With DFT-r2SCAN, we obtain for YNb6Sn6 (P6/mmm) a resistivity–mean free path product along the worst axis of 66.0 ×10⁻¹⁶ Ω m². Calculations on Hf3Co2 (Immm) with DFT-r2SCAN yield a resistivity–mean free path product along the worst axis of 14.2 ×10⁻¹⁶ Ω m².